According to transition-state theory on RPBE with PBEsol's prefactor, a single Nb adatom at an A step (with a square microfacet) of Pt(111) (remark: the same calculation in r2SCAN+rVV10 missed its lab check on barriers; the adatom is metastable, as it's lower once it enters or rearranges the surface; the prefactor is assumed, and may be tenfold off; only a scale, as the barrier is under 3 kT) has a step-down rate per path via exchange with a step-edge atom at 25 °C of 2.2e+12 s⁻¹, a step-down rate per path via exchange with a step-edge atom at 100 °C of 2.5e+12 s⁻¹, a step-down rate per path via exchange with a step-edge atom at 250 °C of 2.9e+12 s⁻¹ and a step-down rate per path via exchange with a step-edge atom at 400 °C of 3.1e+12 s⁻¹.
According to RPBE//rev-vdW-DF2, adsorbed atomic H on Si-terminated TaSi$_2$(10-12) precovered with CH$_3$ at 7.9 × 10¹⁴ cm⁻² (cell cross-section 1.53 nm^2) (remark: the same calculation in rev-vdW-DF2 missed its lab check on clean surfaces; the surface itself rearranges; the layer has a lower arrangement that the search missed) has an E$_f$ [reference species: H$_2$(g)] of -0.49 eV and a ΔE$_{ads}$ relative to the clean surface (positive = weaker adsorption) of -0.27 eV.
At the harmonic transition-state theory on r²SCAN+rVV10//rev-vdW-DF2 level, the reaction Ir(acac)(CO)2* + O* → Ir(acac)(CO)* + CO2* on Ir(111) precovered with 7.4 O per nm² (1.61 nm² cell, acac: acetylacetonate) (remark: the same calculation in rev-vdW-DF2 missed its lab check on clean surfaces' barriers; the barrier may be too low, as DFT didn't follow the whole path; may be too fast, as any rise to the separated fragments isn't counted) shows a log10 of the forward rate coefficient in s⁻¹ per surface site at 200 °C, for unit coverages of the reactants of -5.2, a log10 of the forward rate coefficient in s⁻¹ per surface site at 300 °C, for unit coverages of the reactants of -1.7 and a log10 of the forward rate coefficient in s⁻¹ per surface site at 400 °C, for unit coverages of the reactants of 0.7.
According to DD-PBE0 on HSE06 geometries, a Si–In defect pair (Si$_{\mathrm{Hf}}$–In$_{\mathrm{Hf}}$) in monoclinic hafnium oxide in P2$_1$/c, no. 14 (charge 0, spin 1/2, about C1 symmetry, nucleus: Si with 5 O at 1.67 to 1.84 Å, part of the defect, 1.73 Å from the atom with the most spin) (remark: a lower, rearranged state exists; the isotropic part lacks core polarization) has a ²⁹Si isotropic hyperfine coupling constant of 19.9 MHz and a silicon-29 dipolar hyperfine coupling constant (A∥ − A$_{iso}$)/2 of -0.48 MHz.
At the ωB97M-V/SMD//B3LYP-D4 with no outer waters level, [Ge(C$_2$H$_4$NO$_2$)$_2$(OH)$_4$]²⁻ dissolved in water (octahedral, singlet, ligand bound by 2 amine N; ligand, in any protonation state: glycinate) shows a min. WBO(Ge–N_amine) of 0.39, a highest Ge–amine N Wiberg bond index to the ligand of 0.45, a min. Ge–O(hydroxo) Wiberg bond order (WBO) of 0.58 and a maximum germanium–hydroxide bond order (Wiberg) of 0.61.
At the r2SCAN level, a Ga atom (bonded to 5 O; 3.96 Å from the defect) at an O vacancy with one H 2.9 Å away (charge -1; as H on metal; the missing O was bonded to 4 Ga; the metals nearest to the vacant site are Ga at 1.4 Å, Ga at 1.5 Å, Ga at 2.4 Å, Ga at 3.5 Å and Ga at 3.8 Å) in amorphous indium-gallium oxide (1:5 In:Ga) (remark: not checked against measurements; a learned potential made the glass; metals trap two of the electrons, and in HSE06 such forms are almost never as stable as charge +1; without the cell's charged background, about 0.2 eV higher per unit of positive charge; with the core hole its sign may differ) shows an initial-state ΔBE(Ga 1s) vs. the Ga mean in the defect-free film of 0.10 eV and an initial-state Ga 1s core-level binding energy shift relative to the same atom in the defect-free structure of -0.29 eV.
At the PBEsol on HSE06 geometries level, a Ni–Zn defect pair (Ni$_{\mathrm{i}}$–Zn$_{\mathrm{Si}}$) in Si (silicon) (charge 0, spin 1, about C3v symmetry, nucleus: Si with 4 Si at 2.34 to 2.37 Å and 1 Ni at 2.59 Å, 2.59 Å from the atom with the most spin, mean of 3 alike) (remark: the ground state is unsure; the isotropic part lacks core polarization) shows a ²⁹Si isotropic hyperfine coupling constant of 2.26 MHz and a silicon-29 dipolar hyperfine coupling constant (A∥ − A$_{iso}$)/2 of 0.51 MHz.
At the ωB97X-D3(BJ) level, the gas-phase protolysis Sc(Me-amd)Cp2 + HCOOH → Sc(Me-amd)(HCOO)Cp + CpH (Me-amd: N,N'-dimethylacetamidinate) shows an entropy of the singlet transition state relative to the separated reactants at 298 K and 1 bar of -174.5 J/(mol K) and a zero-point energy of the singlet transition state relative to the separated reactants of -12.8 kJ mol⁻¹.
At the LAK on r²SCAN geometries level, Fd-3m Ge_(1−x)Se_x with x = 1.56% (6.8×10²⁰ substitutional Se atoms per cm³) (periodic neutral impurities, r2SCAN lattice of the undoped host, spin-orbit coupling neglected, conduction band minimum taken at the L point) (remark: not checked against measurements; a negative gap means that bands overlap; its carriers are neither clearly free nor bound) shows a theoretical E$_{LUMO}$ − E$_{HOMO}$ of the doped cell over the sampled k-points of -0.148 eV.
According to PBEsol, the band of the antisymmetric N-H stretch of hydrogen-bonded NH2 bonded to Al (one mode per cell) at the reacting site before the step N-H* + N-Hf(NH2)3* → (N)2Hf(NH2)2* + NH3 (earlier: HfCl4 binds at N-H and loses Cl as HCl, then NH3 replaces the grafted group's Cl with NH2, releasing HCl (three times)) on AlN(10-10) fully covered with Al–NH$_2$ and N–H groups (one adsorbate per top-layer Al or N) (supercell cross-section 0.9 nm²) (remark: not checked against measurements; another conformer than in r2SCAN+rVV10; rough, from few k-points) has an in-plane IR intensity per cell (x + y) of 40 km/mol.
According to r²SCAN + T-matrix and Boltzmann transport, a C interstitial in zinc-blende Ge$_{0.5}$Si$_{0.5}$ (ordered structure, charge state +1, 1 unpaired electron, free-carrier scattering neglected) (remark: this method missed its lab check on dopants that give free carriers; leaves out scattering by the defect's spin or reorientation; the real, disordered material conducts heat much less well) has a number density of defects degrading the 300 K lattice thermal conductivity by 10% of 2.1e+18 per cm³ and a number density of defects degrading the 300 K lattice thermal conductivity by 50% of 4e+19 per cm³.
According to r²SCAN+rVV10, the reaction O-H* + Pt(acac)2 → O-Pt(acac)* + Hacac (first ligand exchange) on hydroxylated α-Al$_2$O$_3$(0001) surface bearing 15.3 bridging OH per nm² (slab area 1.37 nm² per cell) has a d(Pt–O) of the new bond in the product of 2.00 Å.